Relaxed structures from a DFT study of a Ge dangling bond (backed by two Ge and one O) near the interface of HfO2 on Ge(001)

They can include metastable forms and reference structures, such as a clean host or a free molecule. Learned potentials proposed many of the starting structures, and made any amorphous part.

A reaction's end (Ge88H5Hf37O86, charge -1), relaxed in HSE06:
216
Lattice="11.3521 0 0 0 11.3521 0 -0.0988 -0.4446 27.7928" pbc="T T T"
Ge 2.26 11.205 0.176
Ge 0.287 2.513 0.445
Ge 5.812 7.941 0.523
Ge 8.068 5.48 0.575
Ge 11.04 8.723 0.566
Ge 4.989 3.139 0.696
Ge 3.242 4.974 0.662
Ge 8.76 11.222 0.729
Ge 3.911 1.199 1.742
Ge 9.729 6.984 1.73
Ge 7.003 9.776 1.75
Ge 6.841 4.02 2.044
Ge 1.377 4.114 1.963
Ge 4.151 6.868 1.954
Ge 1.29 9.887 2.029
Ge 10.088 1.36 2.069
Ge 5.526 11.255 3.124
Ge 11.219 5.603 3.193
Ge 8.458 2.711 3.344
Ge 2.751 8.389 3.302
Ge 8.407 8.396 3.273
Ge 2.721 2.617 3.376
Ge 5.589 5.564 3.464
Ge 11.337 11.243 3.552
Ge 7 1.221 4.65
Ge 9.862 4.197 4.722
Ge 1.313 6.956 4.679
Ge 4.219 9.834 4.682
Ge 4.135 4.086 4.761
Ge 7.029 7.021 4.785
Ge 9.817 9.78 4.765
Ge 1.385 1.325 4.919
Ge 5.63 2.684 6.104
Ge 2.732 5.548 6.12
Ge 11.282 8.37 6.132
Ge 8.408 11.227 6.137
Ge 11.268 2.781 6.2
Ge 8.465 5.607 6.175
Ge 5.606 8.441 6.167
Ge 2.84 11.218 6.206
Ge 7.03 4.135 7.528
Ge 4.156 6.981 7.524
Ge 1.361 9.787 7.545
Ge 4.264 1.306 7.606
Ge 9.83 1.315 7.55
Ge 1.363 4.187 7.61
Ge 9.898 6.996 7.615
Ge 7.045 9.838 7.6
Ge 11.289 -0.121 8.924
Ge 5.597 5.567 8.924
Ge 5.674 -0.1 9.036
Ge 2.822 2.756 8.979
Ge 8.465 2.77 8.975
Ge 11.318 5.596 9.039
Ge 2.756 8.374 8.974
Ge 8.504 8.46 9.014
Ge 1.364 1.301 10.302
Ge 7.039 6.996 10.307
Ge 4.203 9.79 10.341
Ge 7.107 1.349 10.424
Ge 9.92 4.146 10.42
Ge 4.212 4.198 10.43
Ge 1.35 7.029 10.482
Ge 9.944 9.87 10.479
Ge 2.777 -0.117 11.682
Ge 8.498 5.661 11.729
Ge 5.617 8.37 11.738
Ge 0.011 2.673 11.793
Ge 5.661 2.754 11.8
Ge 8.601 0.03 11.883
Ge 2.736 5.574 11.873
Ge 0.001 8.475 11.979
Ge 7.047 9.915 13.031
Ge 4.128 1.328 13.076
Ge 7.234 4.104 13.118
Ge 4.19 6.987 13.236
Ge 1.313 4.129 13.269
Ge 9.881 7.001 13.319
Ge 1.49 9.965 13.336
Ge 10.067 1.356 13.444
Ge 5.888 5.669 14.327
Ge 5.52 -0.141 14.381
Ge 10.8 5.088 14.499
Ge 8.195 8.382 14.505
Ge 2.684 2.571 14.593
Ge 9.081 3.312 14.557
Ge 3.21 8.772 14.607
O 6.797 7.226 14.71
Ge 0.38 0.169 14.941
O 4.441 10.017 15.213
H 6.309 0.596 15.473
O 1.604 1.413 15.55
O 3.894 3.115 15.678
H 11.252 5.327 15.928
O 5.893 5.275 16.051
O 8.649 3.082 16.241
O 3.097 5.642 16.166
O 2.686 8.437 16.212
O 8.047 8.835 16.21
O 11.074 10.778 16.364
O 8.534 5.975 16.698
Hf 6.707 7.161 16.877
O 0.212 7.775 16.908
Hf 4.141 4.383 17.29
O 5.035 8.027 17.273
O 4.393 0.701 17.429
Hf 2 6.796 17.361
O 2.266 10.633 17.405
O 5.886 3.056 17.469
Hf 7.591 4.235 17.529
Hf 4.226 9.829 17.504
O 8.277 0.556 17.563
O 6.226 10.396 17.776
Hf 2.489 1.203 17.917
O 2.399 3.239 17.855
O 0.391 5.589 17.937
Hf 0.554 9.561 17.891
Hf 6.314 1.157 18.024
Hf 9.986 6.804 18.11
Hf 8.275 9.91 18.13
O 6.054 5.635 18.393
O 9.99 8.853 18.37
O 0.496 1.274 18.65
O 7.735 7.784 18.552
Hf 9.759 1.563 18.696
O 3.032 5.565 18.726
O 2.039 8.248 18.817
O 10.496 3.527 18.931
O 8.025 2.732 19.002
O 8.53 5.285 19.023
Hf 1.049 4.088 19.13
O 9.769 -0.3 19.432
O 4.097 9.875 19.554
O 0.949 10.257 19.819
O 5.782 0.889 19.912
O 2.886 1.072 19.887
O 4.319 3.655 19.933
Hf 6.946 6.508 19.956
O 10.376 6.711 20.056
O 7.576 10.12 20.05
Hf 9.147 3.991 20.507
O 6.002 8.157 20.596
Hf 0.877 0.791 20.724
Hf 3.487 5.381 20.73
Hf 2.465 9.09 20.684
O 10.008 1.863 20.802
O 1.208 2.818 20.8
O 1.407 5.318 20.768
Hf 5.696 10.243 20.774
Hf 4.471 2.039 20.991
Hf 9.177 10.358 21.246
O 3.383 7.312 21.267
O 7.963 5.489 21.363
O 5.442 5.759 21.45
O 10.545 4.54 21.834
Hf 10.889 6.743 21.944
O 0.87 8.355 22.033
O 9.395 8.522 21.993
O 1.97 10.858 22.041
O 8.107 3.118 22.116
O 4.122 9.533 22.079
O 10.837 -0.178 22.187
O 5.372 0.336 22.355
Hf 5.109 7.713 22.393
O 8.206 0.256 22.466
O 3.196 1.769 22.52
Hf 1.053 3.981 22.503
O 3.087 4.41 22.493
O 5.376 3.134 22.611
Hf 6.779 4.563 22.741
O 6.735 9.304 22.763
Hf 9.558 1.86 22.858
O 0.237 2.165 23.312
Hf 3.563 -0.096 23.375
O 0.834 5.852 23.423
O 6.727 6.759 23.388
Hf 0.607 9.856 23.375
O 9.541 6.465 23.5
Hf 8.314 8.156 23.765
Hf 6.705 -0.212 23.955
Hf 3.806 3.248 23.991
O 4.564 7.5 24.336
O 2.401 9.807 24.313
O 10.362 9.052 24.429
O 9.424 3.361 24.467
O 1.798 3.706 24.598
O 9.376 0.875 24.675
O 7.266 4.671 24.682
O 4.94 10.46 24.705
O 2.995 1.396 24.914
O 4.734 4.76 24.899
O 0.316 -0.1 25.005
O 6.853 1.549 24.991
O 8.002 9.877 24.965
Hf 9.244 5.354 25.14
Hf 1.028 1.786 25.214
Hf 5.997 6.289 25.318
Hf 1.432 5.736 25.398
O 8.057 7.016 25.544
Hf 3.629 8.829 25.611
Hf 9.811 10.538 25.65
O 2.162 7.509 25.804
Hf 8.456 2.26 25.862
O 10.973 5.656 26.071
O 10.856 2.341 26.624
O 5.195 7.783 26.672
O 2.463 4.86 26.91
O 8.541 4.109 26.968
H 1.041 10.215 27.02
O 8.575 0.453 27.066
H 5.404 2.442 27.058
H 0.268 7.839 27.073
O 3.549 9.916 27.307
O 1.584 1.185 27.466
O 6.627 6.032 27.647
O 9.836 9.628 27.641

A reaction's end (Ge88H5Hf37O86, charge -1), relaxed in HSE06:
216
Lattice="11.3521 0 0 0 11.3521 0 -0.0988 -0.4446 27.7928" pbc="T T T"
Ge 11.034 8.608 0.01
Ge 0.447 2.41 0.535
Ge 3.29 5.014 0.63
Ge 8.124 5.547 0.635
Ge 5.819 7.959 0.561
Ge 8.695 0.023 0.658
Ge 5.075 3.205 0.712
Ge 2.645 11.271 0.728
Ge 9.836 7.069 1.706
Ge 7.063 9.803 1.742
Ge 1.159 9.69 1.871
Ge 4.171 1.332 1.98
Ge 1.477 4.093 1.976
Ge 4.176 6.87 1.991
Ge 10.084 1.391 2.053
Ge 6.903 4.066 2.08
Ge 11.246 5.582 3.164
Ge 5.651 11.204 3.237
Ge 2.719 8.39 3.266
Ge 8.459 8.396 3.261
Ge 8.495 2.725 3.371
Ge 0.015 11.191 3.437
Ge 2.787 2.675 3.478
Ge 5.622 5.575 3.497
Ge 7.079 1.23 4.71
Ge 9.912 4.198 4.732
Ge 1.34 6.929 4.67
Ge 4.207 9.801 4.682
Ge 9.864 9.785 4.745
Ge 4.209 4.111 4.839
Ge 7.071 7.042 4.788
Ge 1.387 1.272 4.871
Ge 5.682 2.674 6.149
Ge 2.756 5.553 6.145
Ge 11.308 8.355 6.115
Ge 11.303 2.747 6.185
Ge 8.5 5.61 6.171
Ge 5.62 8.428 6.168
Ge 2.853 11.208 6.198
Ge 8.474 11.207 6.159
Ge 7.081 4.135 7.546
Ge 4.186 6.974 7.541
Ge 1.382 9.768 7.538
Ge 4.282 1.29 7.608
Ge 9.878 1.3 7.566
Ge 1.388 4.16 7.604
Ge 9.926 6.993 7.614
Ge 7.072 9.821 7.592
Ge 5.625 5.551 8.934
Ge -0.032 11.207 8.935
Ge 5.702 -0.119 9.025
Ge 2.845 2.74 8.984
Ge 8.506 2.753 8.982
Ge -0.014 5.574 9.029
Ge 2.777 8.363 8.972
Ge 8.521 8.441 9.018
Ge 1.39 1.283 10.308
Ge 7.064 6.974 10.32
Ge 4.23 9.772 10.328
Ge 7.134 1.328 10.414
Ge 9.951 4.126 10.422
Ge 4.237 4.18 10.435
Ge 1.372 7.008 10.469
Ge 9.96 9.85 10.482
Ge 2.808 -0.141 11.669
Ge 8.519 5.623 11.734
Ge 5.624 8.348 11.735
Ge 0.035 2.657 11.8
Ge 5.688 2.724 11.792
Ge 8.616 0.008 11.886
Ge 2.749 5.556 11.87
Ge 0.024 8.448 11.967
Ge 7.046 9.896 13.024
Ge 4.149 1.304 13.062
Ge 7.255 4.061 13.127
Ge 4.189 6.976 13.237
Ge 1.331 4.116 13.276
Ge 9.917 6.96 13.305
Ge 1.513 9.944 13.312
Ge 10.082 1.34 13.444
Ge 5.88 5.628 14.293
Ge 5.518 -0.167 14.384
Ge 8.204 8.325 14.442
Ge 10.818 5.06 14.523
Ge 2.714 2.559 14.573
Ge 9.097 3.28 14.59
Ge 3.2 8.751 14.622
O 6.838 7.152 14.685
Ge 0.415 0.155 14.909
O 4.422 10.007 15.22
H 6.311 0.58 15.466
O 1.63 1.4 15.525
O 3.935 3.068 15.66
H 11.273 5.313 15.949
O 5.876 5.26 16.024
O 3.068 5.581 16.109
O 2.642 8.412 16.222
O 8.065 8.769 16.158
O 8.672 3.026 16.275
O 11.136 10.721 16.319
O 8.576 5.929 16.744
Hf 6.722 7.085 16.849
O 0.195 7.703 16.944
O 5.088 8.036 17.212
Hf 4.193 4.372 17.259
O 4.43 0.709 17.45
O 5.942 3.036 17.425
Hf 2.031 6.714 17.362
O 2.3 10.646 17.377
Hf 4.243 9.818 17.513
Hf 7.65 4.206 17.584
O 8.366 0.479 17.677
O 6.239 10.404 17.676
O 2.443 3.263 17.832
Hf 0.624 9.504 17.823
Hf 2.531 1.217 17.878
Hf 6.364 1.156 18.032
O 0.439 5.527 18.004
Hf 8.216 9.801 17.994
Hf 10.034 6.811 18.156
O 6.116 5.603 18.373
O 10.01 8.956 18.363
O 7.742 7.763 18.536
O 0.503 1.495 18.592
O 3.286 5.7 18.639
Hf 9.74 1.592 18.767
O 2.09 8.221 18.799
O 10.354 3.562 18.913
O 7.958 2.7 19.039
Hf 0.956 3.861 19.09
O 8.543 5.309 19.11
O 4.159 9.854 19.566
O 10.118 -0.125 19.713
O 1.054 10.25 19.727
O 2.866 1.076 19.844
O 4.343 3.628 19.838
O 5.8 0.853 19.9
Hf 6.949 6.491 19.974
O 7.65 10.148 19.955
O 10.434 6.856 20.076
Hf 9.109 4.004 20.605
O 1.494 5.153 20.601
Hf 3.517 5.363 20.628
O 6.034 8.155 20.624
Hf 0.736 0.696 20.66
Hf 2.484 9.081 20.675
O 1.125 2.713 20.836
Hf 5.762 10.229 20.809
Hf 4.447 2.013 20.912
O 9.92 2.015 20.87
Hf 9.168 10.33 21.242
O 3.348 7.287 21.286
O 7.911 5.492 21.44
O 5.432 5.775 21.445
O 10.57 4.677 21.771
Hf 10.83 6.832 21.999
O 9.348 8.493 22.036
O 1.906 10.89 22.041
O 0.821 8.44 22.069
O 4.092 9.524 22.081
O 10.767 -0.108 22.262
O 5.363 0.317 22.334
O 8.112 3.167 22.279
O 8.136 0.24 22.351
Hf 1.082 4.028 22.425
O 3.112 4.365 22.399
Hf 5.074 7.698 22.405
O 3.23 1.758 22.502
O 5.389 3.125 22.476
O 6.713 9.32 22.749
Hf 6.697 4.58 22.82
Hf 9.532 1.852 22.901
O 0.175 2.3 23.315
Hf 3.546 -0.092 23.354
O 0.874 5.915 23.363
Hf 0.56 9.931 23.422
O 6.716 6.736 23.451
O 9.535 6.472 23.58
Hf 8.28 8.162 23.814
Hf 6.704 -0.135 23.935
Hf 3.856 3.21 23.906
O 4.583 7.562 24.37
O 10.262 9.159 24.443
O 2.335 9.915 24.377
O 1.875 3.774 24.522
O 8.801 0.899 24.612
O 9.447 3.304 24.596
O 4.867 4.804 24.623
O 4.916 10.47 24.693
O 7.302 4.529 24.809
O 0.059 0.11 24.949
O 2.976 1.428 24.898
O 6.385 1.709 24.869
O 7.856 9.842 25.006
Hf 1.033 1.906 25.126
Hf 9.287 5.326 25.212
Hf 1.494 5.778 25.347
Hf 5.999 6.318 25.37
O 8.035 6.973 25.585
Hf 3.642 8.912 25.635
Hf 9.614 10.677 25.617
Hf 7.98 2.479 25.723
O 2.17 7.563 25.757
O 11.046 5.66 26.055
H 0.975 9.434 26.517
H 0.942 10.182 26.506
O -0.032 2.517 26.713
O 5.164 7.789 26.709
O 2.65 4.939 26.826
O 8.378 0.678 27.041
O 8.543 4.133 27.026
H 5.481 2.381 27.091
O 3.467 9.939 27.344
O 9.745 9.821 27.527
O 1.509 0.729 27.712
O 6.622 6.043 27.689
